Compound & Symmetry & Case & Functional & Remark & Result \\
\hline
β-Si$_{3}$N$_{4}$ & No. 176 & Cd substituting for Si, energetically preferred configuration in each charge state & HSE06 & not checked against measurements & relaxation volume in charge state -2 with the Fermi level at the valence band maximum 16.1 Å³; relaxation volume for q = -2, E$_{F}$ at the CBM 11.6 Å³; ∂E^f/∂ε$_{biax}$, (001) plane, tensile ε > 0, q = -2, E$_{F}$ = VBM -362 meV/%; strain derivative of the defect formation energy for uniaxial stress along [100] (tensile strain positive), charge state -2, E$_{F}$ at the VBM, minimum over defect orientations -150 meV/%; strain coefficient of the formation energy (tension positive) for uniaxial loading along [100] with free lateral relaxation, most positive over orientations, charge -2, Fermi level at E$_{V}$ -45 meV/% \\
W (110), bare & - & reaction Mo(C6H6)2 → C12H11Mo* + H* (by C-H scission) at a full inhibitor layer of acetylacetone (enol) (bound by Hacac → C5H7O2* + ½ H2; 2.7 per nm²), less one molecule per cell,, in-plane cell area 1.48 nm², pressure of the gas 10 Pa & transition-state theory on r²SCAN+rVV10 & not checked against measurements; a spectator ligand has slipped on or left its metal; a structure isn't fully relaxed; other bonds change too; with estimated vibrations & log10(net TOF / s⁻¹) at 150 °C, without competing reactions 4.2; log10(net TOF / s⁻¹) at 250 °C, without competing reactions 4.2; log10(net TOF / s⁻¹) at 350 °C, without competing reactions 4.1 \\
a-InGaZnO$_{4}$ (low density, 4.75 g/cc) & - & Ga atom (bonded to 4 O; 3.54 Å from the defect) at an O vacancy holding two H (charge 0; as two H on metals; the missing O was bonded to 2 In, 1 Ga and 1 Zn; nearest metals In at 2.0 Å, Ga at 2.3 Å, In at 2.5 Å, Zn at 2.5 Å and Zn at 3.4 Å) & LAK on r²SCAN geometries & such values missed their lab check; a learned potential made the glass; the sign means little, as η is near 1 & ⁷¹Ga C_Q -18.1 MHz \\
reaction 2 TaBr5(g) + 11 Al(CH3)3(g) → Ta2Al(s) + 10 Al(CH3)2Br(g) + 13 CH3(g) & - & - & CCSD(T) with measured sublimation enthalpies and rev-vdW-DF2's formation energy of the solid & - & 298 K reaction enthalpy 16.04 eV \\
amorphous Al$_{2}$O$_{3}$ with 7.2×10¹⁴ OH/cm² & - & reaction OH* + BuNH2 → C4H10N* + H2O (BuNH2 = butylamine), simulation cell cross-section 1.11 nm² & rev-vdW-DF2//r²SCAN+rVV10 & not checked against measurements; one patch of a glass that a learned potential made; the slab has a lower form & ΔE, separated reactants → adsorbed products -0.29 eV; E(separated products) − E(separated reactants) 0.47 eV; ΔE, separated reactants → separated products, annealed surface 0.32 eV; desorption energy E$_{des}$ of the gas-phase product 0.76 eV \\
4H-SiC & No. 186 & Ti substituting for Si adjacent to a missing C atom, hk configuration, C(h) and Si(k) sites, total magnetic moment 1 μ_B for q = +1 and 0 μ_B for q = 0 & r2SCAN & the spin is unsure; a lower electronic state was found; from an extrapolated curve; such barriers missed their lab check, and real ones can be far lower & ΔE$_{b}$ for electron capture, q = +1 (classical, from potential energy curves along the configuration coordinate) 0.98 eV \\
polar orthorhombic HfO$_{2}$ & No. 29 & N substituting for O adjacent to Ti substituting for Hf, energetically preferred configuration in each charge state & HSE06 & not checked against measurements & lowest eigenvalue of the elastic dipole tensor in charge state -1, with the Fermi level at the VBM (positive for lattice expansion) -4.0 eV; intermediate principal component of the defect elastic dipole in charge state -1, Fermi energy at the valence-band maximum, positive for a defect that expands the host -2.9 eV; largest principal value of the elastic dipole tensor in charge state -1 with the Fermi level at the VBM (positive for lattice expansion) 2.0 eV \\
Ti$_{3}$AlC–monoclinic HfO$_{2}$–Ti$_{3}$AlC junction with all three layers (001)-oriented & - & added O atom (bonded to 1 Al at 1.83 Å and 4 Ti at 2.03 to 2.06 Å; 4.1 Å into the electrode from the electrode's outer plane) at interstitial O (4.1 Å into the electrode from the electrode's outer plane) in a stack & PBEsol ΔSCF on r²SCAN geometries & atoms' shifts narrowly missed their lab check; one small model of the interface; the stack's own moments are left out; the shift's zero is unsure by a few tenths of an eV; includes this model's interface dipole & ΔE$_{B}$(O 1s) with respect to the mean E$_{B}$ 3 to 5.5 Å from the metal in monoclinic HfO$_{2}$(001) without the defect 0.06 eV; initial-state binding-energy shift ΔE$_{init}$ of O 1s w.r.t. the site average in pristine m-HfO$_{2}$(001) at a distance of 3 to 5.5 Å from the metal 0.52 eV; O 1s core-level shift due to final-state effects, taking as reference the mean line 3 to 5.5 Å from the metal in the defect-free monoclinic HfO$_{2}$(001) film -0.46 eV \\
Cu & Fm-3m & in tension along [111], other stresses relaxed & PBEsol & past the first instability in r2SCAN & true tensile stress σ at ε = 27.5% 25.2 GPa; true tensile stress σ at ε = 30% 24.3 GPa \\
amorphous phase of In-Ga-Zn-O with 2:1:2 cation stoichiometry & - & H atom (neighbours Ga at 1.75 Å (which has 4 O), Ga at 1.87 Å (4 O); nearest O at 2.56 and 2.60 Å) at an O vacancy holding one H (charge 0; as H on metal; the missing O was bonded to 2 In and 1 Ga; nearest metals Ga at 1.6 Å, In at 1.8 Å, In at 3.2 Å, Ga at 3.2 Å and Zn at 3.5 Å) & HSE06 on r²SCAN geometries & not checked against measurements; a learned potential made the glass; this form is never the stable one in HSE06 & ¹H a$_{iso}$ 101 MHz; principal value of A(¹H) with the smallest magnitude 97.0 MHz; second-strongest principal hyperfine coupling to the hydrogen-1 nucleus 98.0 MHz; largest-magnitude eigenvalue of the ¹H hyperfine matrix 108 MHz \\
H solute at the hcp Ru (21$\bar{3}$1) twin boundary & - & solute coverage 1.07 atoms/nm² & PBEsol & the same calculation in r2SCAN missed its lab check & impurity segregation energy at its preferred segregation site, relative to its preferred site in bulk ruthenium (negative if bound) -0.42 eV \\
amorphous SiO2 with 4.1 OH per nm² & - & reaction O-H* + MoO2Br2 → O-MoO2Br* + HBr at a full inhibitor layer of (dimethylamino)trimethylsilane (bound by SiMe3(NMe2) + H* → SiC3H9* + C2H7N; 2.8 per nm²), less one molecule per cell,, 1.45 nm² cell, gas at 10 Pa & transition-state theory on HSE06-D3(BJ)//r²SCAN+rVV10 & not checked against measurements; one patch of a glass that a learned potential made; the slab has a lower form; with estimated vibrations & E$_{a}$(from adsorbed state, 400 °C) in the Arrhenius rate law 0.77 eV; log10 of the forward rate constant from the adsorbed state (s⁻¹) at 400 °C 6.9; log10 of the reverse rate constant in s⁻¹ at 400 °C 8.6; activation energy from the local Arrhenius slope for gaseous product desorption at 400 °C 0.30 eV; log10 of the rate coefficient for desorption of the gaseous product in s⁻¹ at 400 °C 12.4; log10 γ (γ = reaction probability per collision) at 400 °C -5.8 \\
gaseous SiMe2(OH) & - & name: hydroxodimethylsilicon & CCSD(T)//ωB97X-D3(BJ) & not checked against measurements & vertical ionization energy 7.38 eV; ionization energy (adiabatic) 6.19 eV; VEA 0.39 eV; adiabatic electron affinity EA_ad 0.98 eV; E(neutral) − E(anion) at the anion's equilibrium geometry 1.55 eV \\
the reaction CH3CHCH2* → CH2CHCH2* + H* on Rh(111) & - & - & RPBE//rev-vdW-DF2 & - & activation energy from the adsorbed reactant 0.51 eV; transition-state level on the energy profile, with the gas-phase reactant as zero 0.22 eV \\
HfZrO4 & Pc & Co on Hf's site, net spin 4 μB at charge -1 and 3 μB at charge -2 & HISS & this method missed its lab check & E(1−/2−) - E$_{VBM}$ 2.23 eV; E$_{CBM}$ - E(1−/2−) 4.26 eV \\
surface reaction CH$_{3}$CHO_ads → CH$_{3}$CO_ads + H_ads on RhAl(110), Al/Rh termination & - & - & optB88-vdW//rev-vdW-DF2 & the same calculation in rev-vdW-DF2 missed its lab check & activation energy from the adsorbed reactant 0.47 eV; transition-state level on the energy profile, with the gas-phase reactant as zero -0.60 eV \\
dissociative electron ionisation of an isolated SO$_{2}$H$_{2}$ molecule giving neutral S(O)H$_{2}$, O⁺ and 2 outgoing electrons & - & - & ωB97M-V//ωB97X-D3(BJ) & not checked against measurements & thermochemical threshold E$_{th}$(0 K) 18.08 eV \\
a C dangling bond (backed by three C, a C on a Si site of the top layer) near the interface of SiO2 on the polar faces of 4H-SiC (model 4) & - & 0.9 Å into the 4H-SiC from interface 1, the Si face, (0001), of 4H-SiC against SiO2, total charge 0, reaction: C-H + H2O → C-OH + H2 & RPBE + transition-state theory with a kT/h prefactor & one path at one site in one model; not checked against measurements & order of magnitude, log10(k/s⁻¹), of the forward rate with zero-point vibrational energy correction at 125 °C -40.4; order of magnitude, log10(k/s⁻¹), of the forward rate with zero-point vibrational energy correction at 400 °C -18.4 \\
short-circuited CoSi$_{2}$/o-Hf$_{0.5}$Zr$_{0.5}$O$_{2}$/CoSi$_{2}$ heterostructure (polar Pca2_1 phase, Si-terminated electrodes, all layers (001)-oriented) & - & 16 cation planes thick, ordered alloy, fluorite-type CoSi2 strained to fit the film, abrupt single-domain model, polarization counted from cubic fluorite, at the interface that the polarization points toward & r²SCAN+rVV10 & not checked against measurements; the electrode is strained by up to 5.1% & N$_{contacts}$/A for O(film)–Si(electrode) 7.6 per nm²; minimum d(O–Si) across the interface (film O, electrode Si) 1.73 angstrom; mean contact distance d(O_film–Si_electrode) 1.73 angstrom; N$_{contacts}$/A for Hf(film)–Si(electrode) 15.1 per nm²; minimum d(Hf–Si) across the interface (film Hf, electrode Si) 2.82 angstrom; mean contact distance d(Hf_film–Si_electrode) 2.96 angstrom \\
GaSb & F-43m & intrinsic stacking fault on (111), under 2% tensile biaxial strain in the plane, repeated every 49 Å & HSE06 on r²SCAN geometries & not checked against measurements; the cell has little or no gap; a shift away from the gap comes only from the repetition & calculated bandgap narrowing -0.008 eV; valence band edge shift with respect to the perfect crystal -0.002 eV; CBM shift relative to the perfect crystal 0.006 eV \\
monoclinic (P21/c) Hf0.5Zr0.5O2 with Y on 6.25% of the cation sites, Sc on 6.25% of the cation sites and compensating vacancies on 3.12% of the O sites & - & stress-free, one quasi-random Hf14Zr14Y2Sc2O62 cell & HSE06 & not checked against measurements & shortest lattice parameter of the pseudocubic cell 5.180 angstrom; intermediate pseudocubic lattice constant 5.183 angstrom; maximum pseudocubic lattice parameter 5.332 angstrom \\
CpH on the Al/Co-terminated CoAl(110) surface & - & - & detailed balance with unit sticking on optB88-vdW//rev-vdW-DF2 & the same calculation in rev-vdW-DF2 missed its lab check on binding energies & desorption rate constant at 200 °C, log10(k/s⁻¹) -0.5; desorption rate constant at 300 °C, log10(k/s⁻¹) 2.7; desorption rate constant at 400 °C, log10(k/s⁻¹) 5.0 \\
lateral Cl diffusion within the coincidence-lattice interface of Cu(111) on N-terminated TiN(111) & - & surface cell ratio 4:3, misorientation 30°, ε1 = -2.4% and ε2 = -2.4% in TiN & RPBE & the same calculation in r2SCAN missed its lab check; an idealized interface & diffusion barrier of the Cl_CuV_Cu pair along [$\bar{1}$01] 0.69 eV; diffusion barrier of the Cl_CuV_Cu pair along [1$\bar{2}$1] 0.69 eV \\
amorphous In-Ga-Zn oxide (In:Ga:Zn = 1:2:1) & - & O atom (bonded to 1 In, 1 Ga and 1 Zn; 3.58 Å from the defect) at interstitial H (charge -1; as a hydroxyl; nearest metals Zn at 2.4 Å, Ga at 2.5 Å, Zn at 2.6 Å, Ga at 2.7 Å and Zn at 2.7 Å) & r2SCAN & not checked against measurements; a learned potential made the glass; it may ionize in a larger cell; metals trap two of the electrons, and in HSE06 such forms are almost never as stable as charge +1; without the cell's charged background, about 0.2 eV higher per unit of positive charge; with the core hole its sign may differ & O 1s binding energy shift in the initial-state approximation, relative to the O mean in the pristine film -0.30 eV; initial-state O 1s core-level binding energy shift relative to the same atom in the defect-free structure -0.12 eV \\
Ta & No. 229 & Ni–vacancy pair, in the lowest-lying minimum on its diffusion path & PBEsol & this method missed its lab check & trace of the relaxation volume tensor -15.3 Å³ \\
free-standing ZrO$_{2}$ slab (parent phase: monoclinic P21/c, orientation: ($\bar{1}$01), cation layers: 16) & - & clean surface & r²SCAN+rVV10 & not checked against measurements & effective coordination number in cation layer 7 from the surface, averaged over both faces 6.7; effective coordination number in cation layer 8 from the surface, averaged over both faces 6.7 \\
SiO$_{2}$ on InGaZnO$_{4}$ (both amorphous) & - & O atom (bonded to 2 Ga at 1.81 to 1.82 Å with an angle of 112°; 1.8 Å from the defect's centre; 3.9 Å into the amorphous InGaZnO4 from the interface) at a Ga vacancy with added H (charge +1; spin moment 1 μB; 2.8 Å into the amorphous InGaZnO4 from the interface) in a stack & PBEsol ΔSCF on HSE06 geometries & atoms' shifts narrowly missed their lab check; one small model of the interface; the mean of any spin-split line; includes a wider rearrangement of the stack & O 1s BE shift (reference: mean peak position inside the amorphous InGaZnO$_{4}$, defect absent) -0.31 eV \\
individual indium atom adsorbed on Si(111) whose outermost atoms are each terminated by one hydrogen atom & - & - & r²SCAN+rVV10 & this method missed its lab check on metal adatoms; a lower site between the capping atoms may have been missed & adsorption energy relative to the free atom (negative = bound) -0.760 eV \\
monolayer WSe$_{2}$ with an adsorbed Ru_3 cluster & - & putative global minimum, unreacted with the surface & r²SCAN+rVV10 & this method missed its lab check & energy gain per atom on clustering of isolated adatoms (positive if clustering is favorable) 0.84 eV; formation energy per atom with respect to bulk metal 3.67 eV; E$_{bind}$ per atom, free-atom reference (positive = stable) 3.00 eV \\
zinc-blende GaP & F-43m & W on Ga's site, net spin 1 μB at charge 0 and 0 μB at charge -1 & HISS & - & mass-weighted displacement ΔQ between charge states 0 and -1 0.93 amu^½ Å; maximum ionic displacement between the 0 and -1 charge states 0.03 angstrom \\
gaseous SnI2 & - & name: tin diiodide & CCSD(T)//ωB97X-D3(BJ) & not checked against measurements; probably a little low, as the bonds to iodine come out too short & VEA 1.62 eV; E(neutral) − E(anion) at the anion's equilibrium geometry 1.90 eV \\
Sn$_{6}$Zn$_{3}$Ca$_{2}$ & No. 63 & relaxed using the r2SCAN functional, c the shortest axis and b the longest & r²SCAN + spin-orbit coupling + Boltzmann transport with a constant mean free path & the same calculation in r2SCAN missed its lab check; the mean Hall coefficient's sign depends on the scattering that is assumed & ordinary Hall coefficient for B ∥ a and ω$_{cτ}$ ≪ 1 at 295 K (R$_{H}$ < 0 for electrons) 1.71 ×10⁻¹⁰ m³/C; ordinary R$_{H}$ at 295 K (H ∥ b, low-field limit, negative if electron-like) -12.4 ×10⁻¹⁰ m³/C; ordinary Hall resistivity per unit field ρ$_{H}$/B at 295 K for weak B along c (negative for electron-like conduction) -11.2 ×10⁻¹⁰ m³/C; direction-averaged initial slope dρ_H/dB of the ordinary Hall resistivity at 295 K (negative if electron-like) -7.29 ×10⁻¹⁰ m³/C \\